Calculations on rhombohedral NaInSe2 (11-20) with a hexagonal WS2 (0001) overlayer with r2SCAN+rVV10 yield a work of separation of 0.288 J/m², a shortest distance across of 3.11 Å and an interface dipole of 0.0158 eV.

With r2SCAN+rVV10, we obtain for α-ThSiO4 (100) with a wurtz-stannite Cu2ZnSiS4 (010) overlayer a work of separation of 0.980 J/m², a shortest distance across of 2.02 Å and an interface dipole of 0.396 eV.

Calculations on cubic Si (100) with a tetragonal SrMoO4 (001) overlayer with r2SCAN+rVV10 yield a work of separation of 1.15 J/m², a shortest distance across of 1.65 Å and an interface dipole of -0.670 eV.

Calculations on cubic MnS (100) with a bcc Ta (100) overlayer with r2SCAN+rVV10 (remark: this method failed a lab check: work of separation) yield a work of separation of 2.44 J/m².

Calculations on orthorhombic IrSi (011) with a cubic ScAs (100) overlayer with r2SCAN+rVV10 yield a work of separation of 1.60 J/m², a shortest distance across of 2.38 Å and a contact potential of -0.569 eV.

Calculations on cubic C (100) with a tetragonal MnF2 (100) overlayer with r2SCAN+rVV10 yield a work of separation of 0.784 J/m², a shortest distance across of 2.17 Å and an interface dipole of 0.815 eV.

With r2SCAN+rVV10, we obtain for rutile RuO2 (110) with a cubic VN (100) overlayer a work of separation of 1.86 J/m², a shortest distance across of 1.72 Å and a contact potential of -1.70 eV.

Calculations on bcc Mo (100) with a cubic LaSe (100) overlayer with r2SCAN+rVV10 yield a work of separation of 2.39 J/m², a shortest distance across of 2.84 Å and a contact potential of -1.76 eV.

With r2SCAN+rVV10, we obtain for Fm-3m KI(100) on Immm CsS(101) a work of separation of 0.254 J/m², a shortest distance across of 3.24 Å and an interface dipole of 1.75 eV.

With r2SCAN+rVV10, we obtain for cubic InSb (110) with a tetragonal CdZnTe2 (100) [zincblende (110)] overlayer a work of separation of 0.935 J/m², a shortest distance across of 2.62 Å and an interface dipole of 0.182 eV.

With r2SCAN+rVV10, we obtain for hexagonal ZnO (0001)B with a rhombohedral RbNdO2 (0001) overlayer, lattice match 3 a work of separation of 1.25 J/m² and a shortest distance across of 1.87 Å.

With r2SCAN+rVV10, we obtain for L12 Ni3Si (110) with a bcc Cr (110) overlayer a work of separation of 4.88 J/m², a shortest distance across of 2.39 Å and a contact potential of 0.219 eV.

Calculations on tetragonal CoPt (001) with a monoclinic Pd7Se2 (001) overlayer with r2SCAN+rVV10 yield a work of separation of 3.35 J/m², a shortest distance across of 2.41 Å and a contact potential of 0.522 eV.

Calculations on rhombohedral MgTiO3 (01-12) with a cubic ZrO2 (110) overlayer, lattice match 2 with r2SCAN+rVV10 yield a work of separation of 2.12 J/m², a shortest distance across of 1.79 Å and an interface dipole of -0.961 eV.

Calculations on hexagonal GaN (10-10) with a rhombohedral ScAlCO (01-12) overlayer with r2SCAN+rVV10 yield a work of separation of 1.50 J/m², a shortest distance across of 1.89 Å and an interface dipole of -0.628 eV.

Calculations on Pm-3m CsAu(110) on Pm-3m BaSnO3(100), fit 3 with r2SCAN+rVV10 yield a work of separation of 1.03 J/m², a shortest distance across of 2.77 Å and an interface dipole of -1.81 eV.

With r2SCAN+rVV10, we obtain for bcc Nb (100) with a hexagonal Tb (0001) overlayer, lattice match 4 a work of separation of 2.92 J/m², a shortest distance across of 2.88 Å and a contact potential of -0.375 eV.

With r2SCAN+rVV10, we obtain for cubic RbCl (100) with a cubic ZrN (100) overlayer (remark: this method failed a lab check: work of separation) a work of separation of 0.427 J/m².

Calculations on orthorhombic ScAlN2 (010) [wurtzite (10-10)] with a cubic KHgF3 (100) overlayer with r2SCAN+rVV10 yield a work of separation of 3.14 J/m², a shortest distance across of 2.03 Å and an interface dipole of 0.696 eV.

Calculations on CrB-type NiB (110) with an anti-ThCr2Si2-type La2BiO2 (101) overlayer, lattice match 4 with r2SCAN+rVV10 yield a work of separation of 1.79 J/m², a shortest distance across of 1.92 Å and a contact potential of -2.88 eV.

With r2SCAN+rVV10, we obtain for I41/amd Sn(110) on P-6m2 LiPd(0001), fit 3 a work of separation of 2.19 J/m², a shortest distance across of 2.57 Å and a contact potential of -0.647 eV.

Calculations on P63/mmc Mg(0001) on Fm-3m Cu(111), fit 2 with r2SCAN+rVV10 yield a work of separation of 2.34 J/m², a shortest distance across of 2.46 Å and a contact potential of -1.09 eV.

Calculations on hexagonal V2AlC (0001) with an orthorhombic PtGe (001) overlayer with r2SCAN+rVV10 yield a work of separation of 3.71 J/m², a shortest distance across of 2.38 Å and a contact potential of -0.136 eV.

Calculations on P63/mmc C(0001) on P3121 GaPO4(0001) with r2SCAN+rVV10 (remark: this method failed a lab check: work of separation) yield a work of separation of 0.270 J/m².

Calculations on Pm-3m Ca3PN(110) on I-42d CuInSe2(110) with r2SCAN+rVV10 yield a work of separation of 0.975 J/m², a shortest distance across of 2.09 Å and an interface dipole of -2.88 eV.

With r2SCAN+rVV10, we obtain for tetragonal GeO2 (110) with an orthorhombic FeAl3Si2 (001) overlayer (remark: this method failed a lab check: work of separation) a work of separation of 2.48 J/m².

With r2SCAN+rVV10, we obtain for zinc-blende ZnTe (110) with a tetragonal TiAl3 (101) overlayer, lattice match 2 (remark: this method failed a lab check: work of separation) a work of separation of 1.52 J/m².

Calculations on cubic PoO2 (111) with a hexagonal Cd (0001) overlayer with r2SCAN+rVV10 (remark: this method failed a lab check: work of separation) yield a work of separation of 0.510 J/m².

With r2SCAN+rVV10, we obtain for orthorhombic ZnSiN2 (010) with a tetragonal TiAl3 (101) overlayer, lattice match 2 (remark: this method failed a lab check: work of separation) a work of separation of 2.76 J/m².

With r2SCAN+rVV10, we obtain for orthorhombic Cu3Sn (001) with a hexagonal Sr (0001) overlayer, lattice match 3 a work of separation of 1.87 J/m², a shortest distance across of 3.12 Å and a contact potential of -1.78 eV.

With r2SCAN+rVV10, we obtain for cubic ZrO2 (111) with a cubic PbS (100) overlayer a work of separation of 0.516 J/m², a shortest distance across of 2.53 Å and an interface dipole of -0.637 eV.

Calculations on monoclinic BaTi2O5 (10-1) with a cubic BaSnO3 (110) overlayer with r2SCAN+rVV10 yield a work of separation of 2.11 J/m², a shortest distance across of 1.87 Å and an interface dipole of 0.168 eV.